[HSEsol] BiTl2AsCl8 (Immm, #71) (remark: doubtful: it includes the strain energy of another functional's geometry): energy of mixing from TlBiCl4 and TlAsCl4 in the Cmmm structure = -0.493 meV/atom